When the (10-10) surface of IrCo (P-3m1) (4.6 Å film) is calculated with DFT-HSE06, the net spin moment is 1.3 μB/atom.
We ran DFT-PBEsol on the (100) surface plane of H2MnOCl2 (Pnma) (13.3 Å thick film) and found that its net spin moment is 0.8 μB/atom.
When BaIrPtO6 (P312) is calculated with DFT-r2SCAN, the net spin moment is 0.3 μB/atom.
When Li5RuO4 (C2/m) is calculated with DFT-PBEsol, the net spin moment is 0.3 μB/atom.
When the (001) surface plane of FeRh2Al8 (Immm) (16.0 Å thick film) is calculated with r2SCAN+rVV10 (remark: not the ground state), the net spin moment is 0.1 μB/atom.
We ran DFT-HSE06 on Pb2UCoO6 (Fm-3m) and found that its net spin moment is 0.3 μB/atom.
We ran PBEsol+U on the (0001) surface plane of Li2NiO2 (P-3m1) (4.9 Å thick film) and found that its net spin moment is 0.4 μB/atom.
We ran DFT-r2SCAN on the (11-20) surface plane of Co3Ni (R-3m) (6.1 Å thick film) and found that its net spin moment is 1.6 μB/atom.
When the (001) surface of Ca2MnN3 (P-1) (5.8 Å film) is calculated with PBEsol+SOC, the net spin moment is 0.2 μB/atom.
When the (111) surface plane of Rb2RuI6 (Fm-3m) (19.1 Å thick film) is calculated with DFT-HSE06, the net spin moment is 0.2 μB/atom.
When Mg13Mn (C2/m) is calculated with rMS-RPBEl (remark: not the ground state), the net spin moment is 0.2 μB/atom.
We ran DFT-r2SCAN on Hf2Mn3Ge (P63/mmc) and found that its net spin moment is 1.2 μB/atom.
We ran DFT-r2SCAN on MnCoPt2Ni2 (P2/m) and found that its net spin moment is 1.3 μB/atom.
We ran MS-B86bl on the (001) surface of FeCo3Ge (Cmcm) (5.9 Å film) and found that its net spin moment is 1.5 μB/atom.
When the (100) surface plane of Pd2Ni (I4/mmm) (4.1 Å thick film) is calculated with optB88-vdW, the net spin moment is 0.5 μB/atom.
When the (11-20) surface plane of BaCo2F6 (P-31m) (8.0 Å thick film) is calculated with r2SCAN+rVV10, the net spin moment is 0.7 μB/atom.
We ran DFT-PBEsol on a slab model of the (100) surface of TiFePt2 (~8 Å slab cut parallel to {110} of the tetragonal parent structure, with Ni occupying the outermost Fe sites) (remark: doubtful) and found that its net spin moment is 0.3 μB/atom.
When Fe2Te (P-3m1) is calculated with OFR2, the net spin moment is 1.5 μB/atom.
We ran DFT-r2SCAN on MnRu4Ir (Pm) and found that its net spin moment is 0.3 μB/atom.
We ran DFT (LDA) on the (001) surface plane of CmAs (Fm-3m) (14.5 Å thick film) and found that its net spin moment is 3.5 μB/atom.
We ran DFT-r2SCAN on a slab model of the (001) surface of CeTeCl (thickness of about 8 Å, with substitution of the outermost Te by S) and found that its net spin moment is 0.3 μB/atom.
We ran DFT-HSE06 on the (001) surface plane of VNbO4 (C2/m) (12.5 Å thick film) and found that its net spin moment is 0.3 μB/atom.
When the (001) surface plane of LiTiSi2O6 pyroxene (7.4 Å thick film) is calculated with DFT-PBEsol, the net spin moment is 0.0 μB/atom.
When the (10-10) surface plane of Ni2H (P-3m1) (10.9 Å thick film) is calculated with DFT-HSE06, the net spin moment is 0.5 μB/atom.
When Pu4As3P (Pm-3m) is calculated with PBEsol+SOC, the net spin moment is 2.3 μB/atom.
We ran DFT-PBEsol on the (010) surface plane of Mn2Co3Al (Cmmm) (5.9 Å thick film) and found that its net spin moment is 1.4 μB/atom.
When SrRuTeO6 (P312) is calculated with mBEEF, the net spin moment is 0.2 μB/atom.
We ran DFT-r2SCAN on the (001) surface plane of VPd2NiGe2 (P-4m2) (6.6 Å thick film) and found that its net spin moment is 0.4 μB/atom.
When Co3PdNi2 (P4/mmm) is calculated with vdW-DF2, the net spin moment is 1.1 μB/atom.
When the (110) surface plane of Mg3Pr (Fm-3m) (5.2 Å thick film) is calculated with DFT-PBEsol (remark: doubtful: the run may have ended in a false, metastable or unconverged electronic or spin state), the net spin moment is 0.7 μB/atom.
We ran DFT-r2SCAN on the (010) surface plane of Fe2Pt2Pd5 (C2/m) (7.6 Å thick film) and found that its net spin moment is 1.0 μB/atom.
We ran DFT-HSE06 on RbCo2Se2 (I4/mmm) and found that its net spin moment is 1.0 μB/atom.